{"compound": "amorphous HfO₂ with 6.7 OH/nm²", "system": "benzoic acid adsorbed, 1.19 nm² surface unit cell", "method": "transition-state theory on rev-vdW-DF2//r2SCAN+rVV10", "remark": "not checked against measurements; one patch of a glass that a learned potential made", "Arrhenius desorption activation energy of the intact molecule at 250 °C [eV]": 1.40, "log10 k_des (k_des in s⁻¹) for desorption of the intact molecule at 150 °C": 1.8, "log10 k_des (k_des in s⁻¹) for desorption of the intact molecule at 250 °C": 5.1, "log10 k_des (k_des in s⁻¹) for desorption of the intact molecule at 350 °C": 7.2, "log10 k_des (k_des in s⁻¹) for desorption of the intact molecule at 450 °C": 8.8}
{"compound": "amorphous Si₃N₄ with surface densities of 4.3 NH₂ and 4.3 NH per nm²", "system": "MoO2Cl2 adsorbed on a full inhibitor layer of CF3COOH (bound by CF3COOH + NH2* → C2O2F3* + NH3; 3.4 per nm²), 1.16 nm² surface unit cell", "method": "transition-state theory on optB88-vdW//r2SCAN+rVV10", "remark": "not checked against measurements; one patch of a glass that a learned potential made; the slab has a lower form; with estimated vibrations", "Arrhenius desorption activation energy of the intact molecule at 400 °C [eV]": 0.81, "log10 k_des (k_des in s⁻¹) for desorption of the intact molecule at 250 °C": 9.9, "log10 k_des (k_des in s⁻¹) for desorption of the intact molecule at 400 °C": 11.7, "log10 k_des (k_des in s⁻¹) for desorption of the intact molecule at 550 °C": 12.8}
{"compound": "clean Cu(111) surface", "system": "Hf(NO3)4 adsorbed on a full inhibitor layer of acetylacetone (enol) (bound by Hacac → C5H7O2* + ½ H2; 2.7 per nm²), 1.48 nm² surface unit cell", "method": "transition-state theory on rev-vdW-DF2//r2SCAN+rVV10", "remark": "not checked against measurements; the inhibitors move aside, over an unknown barrier; with estimated vibrations", "Arrhenius desorption activation energy of the intact molecule at 250 °C [eV]": 1.13, "log10 k_des (k_des in s⁻¹) for desorption of the intact molecule at 150 °C": 4.3, "log10 k_des (k_des in s⁻¹) for desorption of the intact molecule at 250 °C": 6.9, "log10 k_des (k_des in s⁻¹) for desorption of the intact molecule at 350 °C": 8.6}
{"compound": "TiN (100), bare", "system": "WCl5 adsorbed on a full inhibitor layer of acetylacetone (enol) (bound by Hacac → C5H7O2* + ½ H2; 3.4 per nm²), less one molecule per cell,, 1.78 nm² surface unit cell", "method": "transition-state theory on r2SCAN+rVV10", "remark": "not checked against measurements; with estimated vibrations", "Arrhenius desorption activation energy of the intact molecule at 400 °C [eV]": 2.70, "lg(A/s⁻¹) for desorption of the undissociated molecule, T = 400 °C": 19.6, "log10 k_des (k_des in s⁻¹) for desorption of the intact molecule at 250 °C": -6.4, "log10 k_des (k_des in s⁻¹) for desorption of the intact molecule at 400 °C": -0.6, "log10 k_des (k_des in s⁻¹) for desorption of the intact molecule at 550 °C": 3.1}
{"compound": "amorphous SiO₂ with 4.1 OH/nm²", "system": "triethylaluminium adsorbed on a full inhibitor layer of (dimethylamino)trimethylsilane (bound by SiMe3(NMe2) + H* → SiC3H9* + C2H7N; 2.8 per nm²), less one molecule per cell,, 1.45 nm² surface unit cell", "method": "transition-state theory on HSE06-D3(BJ)//r2SCAN+rVV10", "remark": "not checked against measurements; one patch of a glass that a learned potential made; the slab has a lower form; with estimated vibrations", "Arrhenius desorption activation energy of the intact molecule at 250 °C [eV]": 1.02, "log10 k_des (k_des in s⁻¹) for desorption of the intact molecule at 150 °C": 7.3, "log10 k_des (k_des in s⁻¹) for desorption of the intact molecule at 250 °C": 9.6, "log10 k_des (k_des in s⁻¹) for desorption of the intact molecule at 350 °C": 11.2}
{"compound": "clean W(110) surface", "system": "MoCl5 adsorbed on a full inhibitor layer of isopropanol (bound by iPrOH → C3H7O* + ½ H2; 4.0 per nm²), less one molecule per cell,, 1.48 nm² surface unit cell", "method": "transition-state theory on rev-vdW-DF2//r2SCAN+rVV10", "remark": "not checked against measurements; its electronic state is in doubt; with estimated vibrations", "Arrhenius desorption activation energy of the intact molecule at 400 °C [eV]": 4.54, "log10 k_des (k_des in s⁻¹) for desorption of the intact molecule at 250 °C": -25.1, "log10 k_des (k_des in s⁻¹) for desorption of the intact molecule at 400 °C": -15.3, "log10 k_des (k_des in s⁻¹) for desorption of the intact molecule at 550 °C": -9.2}
{"compound": "hydroxylated monoclinic ZrO₂(1̄11) facet bearing 4.5 bridging OH groups per square nanometer", "system": "tricarbonyl(2,3-dimethylbutadiene)ruthenium adsorbed, 1.33 nm² surface unit cell", "method": "transition-state theory on HSE06-D3(BJ)//r2SCAN+rVV10", "remark": "not checked against measurements", "Arrhenius desorption activation energy of the intact molecule at 250 °C [eV]": 1.01, "log10 k_des (k_des in s⁻¹) for desorption of the intact molecule at 150 °C": 5.9, "log10 k_des (k_des in s⁻¹) for desorption of the intact molecule at 250 °C": 8.2, "log10 k_des (k_des in s⁻¹) for desorption of the intact molecule at 350 °C": 9.8, "log10 k_des (k_des in s⁻¹) for desorption of the intact molecule at 450 °C": 10.9}
{"compound": "clean Mo(110) surface", "system": "tetrakis(dimethylamido)molybdenum adsorbed on a full inhibitor layer of acetic acid (bound by AcOH → C2H3O* + O* + ½ H2; 3.9 per nm²), less one molecule per cell,, 1.54 nm² surface unit cell", "method": "transition-state theory on r2SCAN+rVV10", "remark": "not checked against measurements; each molecule is taken to wait as the bound ion; the adsorbed precursor is ionized, so this holds only at about one per cell; with estimated vibrations", "Arrhenius desorption activation energy of the intact molecule at 250 °C [eV]": 1.51, "lg(A/s⁻¹) for desorption of the undissociated molecule, T = 250 °C": 18.6, "log10 k_des (k_des in s⁻¹) for desorption of the intact molecule at 150 °C": 0.6, "log10 k_des (k_des in s⁻¹) for desorption of the intact molecule at 250 °C": 4.1, "log10 k_des (k_des in s⁻¹) for desorption of the intact molecule at 350 °C": 6.4}
{"compound": "amorphous TiO2 with 4.1 OH per nm²", "system": "butylphosphonic acid adsorbed, 1.46 nm² cell", "method": "transition-state theory on ωB97M-V//r2SCAN+rVV10", "remark": "not checked against measurements; one patch of a glass that a learned potential made", "Arrhenius desorption activation energy of the intact molecule at 250 °C [eV]": 2.10, "log10 k_des (k_des in s⁻¹) for desorption of the intact molecule at 150 °C": -3.9, "log10 k_des (k_des in s⁻¹) for desorption of the intact molecule at 250 °C": 0.9, "log10 k_des (k_des in s⁻¹) for desorption of the intact molecule at 350 °C": 4.1, "log10 k_des (k_des in s⁻¹) for desorption of the intact molecule at 450 °C": 6.4}
{"compound": "clean Ru(0001) surface", "system": "RuO4 adsorbed on a full inhibitor layer of (dimethylamino)trimethylsilane (bound by SiMe3(NMe2) → SiC5H14N* + ½ H2; 1.9 per nm²), less one molecule per cell,, 1.57 nm² surface unit cell", "method": "transition-state theory on rev-vdW-DF2//r2SCAN+rVV10", "remark": "not checked against measurements; with estimated vibrations", "Arrhenius desorption activation energy of the intact molecule at 250 °C [eV]": 3.69, "log10 k_des (k_des in s⁻¹) for desorption of the intact molecule at 150 °C": -26.2, "log10 k_des (k_des in s⁻¹) for desorption of the intact molecule at 250 °C": -17.8, "log10 k_des (k_des in s⁻¹) for desorption of the intact molecule at 350 °C": -12.1}
{"compound": "amorphous Ta₂O₅ with 4.7 OH/nm²", "system": "bis(cyclopentadienyl)dimethylhafnium adsorbed, 1.27 nm² surface unit cell", "method": "transition-state theory on rev-vdW-DF2//r2SCAN+rVV10", "remark": "not checked against measurements; one patch of a glass that a learned potential made; the slab has a lower form", "Arrhenius desorption activation energy of the intact molecule at 250 °C [eV]": 1.02, "log10 k_des (k_des in s⁻¹) for desorption of the intact molecule at 150 °C": 6.5, "log10 k_des (k_des in s⁻¹) for desorption of the intact molecule at 250 °C": 8.9, "log10 k_des (k_des in s⁻¹) for desorption of the intact molecule at 350 °C": 10.4, "log10 k_des (k_des in s⁻¹) for desorption of the intact molecule at 450 °C": 11.5}
{"compound": "amorphous Al₂O₃ with 7.2 OH/nm²", "system": "MoCl5 adsorbed on a full inhibitor layer of aniline (bound by aniline + OH* → C6H6N* + H2O; 4.5 per nm²), 1.11 nm² surface unit cell", "method": "transition-state theory on optB88-vdW//r2SCAN+rVV10", "remark": "not checked against measurements; one patch of a glass that a learned potential made; the slab has a lower form; with estimated vibrations", "Arrhenius desorption activation energy of the intact molecule at 400 °C [eV]": 0.61, "log10 k_des (k_des in s⁻¹) for desorption of the intact molecule at 250 °C": 10.7, "log10 k_des (k_des in s⁻¹) for desorption of the intact molecule at 400 °C": 12.0, "log10 k_des (k_des in s⁻¹) for desorption of the intact molecule at 550 °C": 12.8}
{"compound": "clean Ge(100)-p(2×2) with buckled dimers", "system": "Ge2H6 adsorbed, 1.28 nm² surface unit cell", "method": "transition-state theory on rev-vdW-DF2//r2SCAN+rVV10", "remark": "this method missed its lab check on desorption", "Arrhenius desorption activation energy of the intact molecule at 250 °C [eV]": 0.41, "log10 k_des (k_des in s⁻¹) for desorption of the intact molecule at 150 °C": 11.0, "log10 k_des (k_des in s⁻¹) for desorption of the intact molecule at 250 °C": 12.0, "log10 k_des (k_des in s⁻¹) for desorption of the intact molecule at 350 °C": 12.6, "log10 k_des (k_des in s⁻¹) for desorption of the intact molecule at 450 °C": 13.0}
{"compound": "NiSi(010) (bare, space group Pnma, shortest axis b)", "system": "tricarbonyl(trimethylenemethane)ruthenium adsorbed on a full inhibitor layer of aniline (bound by aniline → C6H6N* + H*; 2.7 per nm²), less one molecule per cell,, 1.13 nm² surface unit cell", "method": "transition-state theory on r2SCAN+rVV10", "remark": "not checked against measurements; the slab has a lower form; with estimated vibrations", "Arrhenius desorption activation energy of the intact molecule at 250 °C [eV]": 0.75, "lg(A/s⁻¹) for desorption of the undissociated molecule, T = 250 °C": 17.6, "log10 k_des (k_des in s⁻¹) for desorption of the intact molecule at 150 °C": 8.6, "log10 k_des (k_des in s⁻¹) for desorption of the intact molecule at 250 °C": 10.3, "log10 k_des (k_des in s⁻¹) for desorption of the intact molecule at 350 °C": 11.5}
{"compound": "clean Co(0001) surface", "system": "ethanol adsorbed, 0.84 nm² surface unit cell", "method": "transition-state theory on r2SCAN+rVV10", "Arrhenius desorption activation energy of the intact molecule at 250 °C [eV]": 0.68, "lg(A/s⁻¹) for desorption of the undissociated molecule, T = 250 °C": 16.1, "log10 k_des (k_des in s⁻¹) for desorption of the intact molecule at 150 °C": 8.0, "log10 k_des (k_des in s⁻¹) for desorption of the intact molecule at 250 °C": 9.5, "log10 k_des (k_des in s⁻¹) for desorption of the intact molecule at 350 °C": 10.6, "log10 k_des (k_des in s⁻¹) for desorption of the intact molecule at 450 °C": 11.3}
{"compound": "Cu₂O(100) with 5.6×10¹⁴ cm⁻² bridging OH (copper native oxide model)", "system": "MoCl5 adsorbed on a full inhibitor layer of aniline (bound by aniline + OH* → C6H6N* + H2O; 4.2 per nm²), less one molecule per cell,, 1.43 nm² surface unit cell", "method": "transition-state theory on rev-vdW-DF2//r2SCAN+rVV10", "remark": "not checked against measurements; the adsorbed precursor is ionized, so this holds only at about one per cell; with estimated vibrations", "Arrhenius desorption activation energy of the intact molecule at 400 °C [eV]": 1.27, "log10 k_des (k_des in s⁻¹) for desorption of the intact molecule at 250 °C": 4.0, "log10 k_des (k_des in s⁻¹) for desorption of the intact molecule at 400 °C": 6.8, "log10 k_des (k_des in s⁻¹) for desorption of the intact molecule at 550 °C": 8.5}